Within r2SCAN+rVV10, the reaction Zn-O + HF → Zn-F + H-O of one molecule with one Zn-O bond in ZnSnO3 in non-crystalline form (representative Zn–O bond of 1.99 Å, attacked Zn 4-coordinated by O, leaving O bonded to 4 Zn at 90°, 109° and 113° to the bond, product state) (remark: a learned potential made the glass; other bonds change too; the molecule falls apart with no barrier) is found to have a net atomic charge on the attacked Zn (Bader) of 1.33 e, a leaving O Bader charge of -1.27 e, an AIM charge on the fluorine atom from the reactant molecule of -0.79 e and a Bader charge of the transferred hydrogen of 0.61 e.